Calculated properties

Within GGA-PBEsol, Al5CuNi4 [C2/m] is found to have a density of states within about 0.4 eV of the Fermi level of 0.377 states/eV per atom and an energy of mixing from AlCu and AlNi in the C2/m structure of -22.83 meV/atom.

Within LDA, AuHg3S2 [Pmma] is found to have a volume of 20.9 Å³ per atom.

the (11-20) MnFeNi surface [P3m1] (4.9 Å film) was studied in GGA-PBEsol (remark: doubtful), where its surface energy equals 3.24 J/m².

Within GGA-PBE, CuAuSn [I4/mmm] is found to have a volume of 18.7 Å³ per atom.

Within r2SCAN+D4, the (110) surface plane of Se (selenium) [Pbam] (7.2 Å film) (remark: doubtful) is found to have a work function of 5.05 eV. As measured, Se (gray, P3121) has a work function of 5.9 eV (listed as electronic, not thermal, work function).

A neutral Hf-site vacancy (VHf) (site 2 of 2) in Hf2ZrTa3N6 [P3m1] (48-atom cell) was studied in r²SCAN, where its density of states within about 0.4 eV of the Fermi level equals 0.240 states/eV per atom.

A sheet of WMoO4 was studied in HSE, where its electron affinity equals 5.53 eV.

NiIr3Ge2Si2 [Fmm2] was studied in r²SCAN, where its formation energy equals -0.30 eV per atom.